Calculated properties

[DFT-r2SCAN] palmierite-type strontium orthovanadate, (10-10)-plane biaxial strain: +3%: strain energy per atom = 12.45 meV atom⁻¹, average in-plane normal stress (+ tensile, − compressive) = 4.344 GPa
[DFT-PBEsol] As2Be3H3SbSr3 (space group R3, rhombohedral): hole conductivity effective mass (directional harmonic mean) = 1.521 mₑ, isotropic shear modulus μ (Hill approximation) = 48.29 GPa, VRH-averaged elastic modulus E = 114.0 GPa, highest Γ-point phonon frequency of the simulation cell = 1436 1/cm, energy of mixing ΔE_mix (reference states: SrBeAsH and SrBeSbH, both in space group P3m1) = 7.693 meV atom⁻¹, ν_H = 0.181
[optB88-vdW] Ti4CrC4 (space group I4/m): D(E) averaged from about 0.2 eV below to about 0.2 eV above E_F = 0.435 states/eV per atom, spin polarization ratio near the Fermi energy = 26.27 %, maximum site-projected spin moment = 2.031 Bohr magnetons
[rVV10] S2Se2TaW (space group P3m1, trigonal), (0001) plane strained biaxially by +3%, remaining dimensions unchanged: D(E) averaged from about 0.2 eV below to about 0.2 eV above E_F = 0.490 states/eV per atom, strain energy per atom = 25.07 meV atom⁻¹, average in-plane normal stress (+ tensile, − compressive) = 6.108 GPa
[DD-PBE0] Li3AgCl4 (space group R3m), -1% biaxial strain in the (0001) plane: calculated band gap = 6.0 eV
[MACE-MPA-0 (machine-learned potential)] GaZnZr2 (space group P4/mmm, tetragonal): elastic constant C44 = 70.55 GPa, ν_H = 0.312, speed of sound (longitudinal, polycrystalline) = 4.794 km/s, S-wave velocity of the polycrystalline material = 2.505 km/s, Debye temperature from elastic constants = 314.0 K
[DFT-r2SCAN] Co2Ge2Y (space group Fmmm, orthorhombic): V/N = 16 Å3/atom
[DFT-PBEsol] Ti4ZrN4 (space group I4/m), -4.5% biaxial strain in the (001) plane: V/N = 10 Å3/atom
[DFT-PBEsol] F7In2K (space group Cmmm, orthorhombic) (remark: doubtful): hole conductivity effective mass (directional harmonic mean) = 3.983 mₑ
[HSEsol] Au2MgPd3 (space group P-3m1, trigonal): calculated band gap = 0.0 eV
[PET-MAD-S 1.6+D3(BJ) (machine-learned potential)] CsF5K3Rb (space group Cm, monoclinic): S-wave velocity of the polycrystalline material = 2.085 km/s, Debye temperature from elastic constants = 252.6 K
[MS0] BaSiF6 (space group R-3m), +3% uniaxial strain along [0001]: strain energy per atom = 2.986 meV atom⁻¹, uniaxial normal stress (compression negative) = 2.803 GPa
[DFT-HSE06] Ca2InPt (space group P4/mmm, tetragonal) (remark: doubtful: it relaxed to a cell whose proportions differ from the given one's by over 8%): min. optical phonon freq. at Γ (imag. as negative) = 65.21 1/cm
[vdW-DF2] AlInSSe (space group Pm, monoclinic): formation enthalpy = -0.8 eV/atom
[DFT-PBEsol] HfInTiZn (space group P4mm, tetragonal): bulk resistivity × MFP, basal plane = 9.732 10⁻¹⁶ Ω m², product of resistivity and electron mean free path along the c direction = 32.50 10⁻¹⁶ Ω m², ν_H = 0.297, speed of sound (longitudinal, polycrystalline) = 4.409 km/s, S-wave velocity of the polycrystalline material = 2.369 km/s, Debye temperature from elastic constants = 301.3 K
[PET-OMat-S (machine-learned potential)] CuNiTaZn (space group F-43m, cubic): V/N = 13 Å3/atom
[mBEEF] RbAu3Se2 (space group P-3m1): calculated min. direct gap = 2.322 eV
[DFT-PBEsol] Pd3Ti (space group I4/mmm, tetragonal): bulk resistivity at room temperature = 17 micro-ohm cm
[DFT-PBEsol] Mg3AuAl3Si2 (space group P-62m) (remark: without LO-TO splitting): maximum zone-center phonon frequency (no LO-TO splitting) = 345 1/cm
[DFT-HSE06] BaPt3P (space group P4mm) (remark: doubtful: it relaxed to a cell whose proportions differ from the given one's by over 8%): formation enthalpy = -0.9 eV/atom
[DFT-r2SCAN] Cu2Te2S (space group C2/m), +3% biaxial strain in the (001) plane, other dimensions held: min. optical phonon freq. at Γ (imag. as negative) = 45.36 1/cm
[DFT-HSE06] Ba4Pd4SeTe3 (space group Imm2, orthorhombic), (010) plane strained biaxially by +3%, remaining dimensions unchanged: calculated min. direct gap = 0.480 eV, strain energy per atom = 23.06 meV atom⁻¹, average in-plane normal stress (+ tensile, − compressive) = 4.002 GPa
[DFT-r2SCAN] Al3As2Sb (space group I-4m2, tetragonal), (001)-plane biaxial strain: -3%: V/N = 24 Å3/atom
[N12-SX] O4PbSr3 (space group Amm2, orthorhombic): calculated band gap = 2.9 eV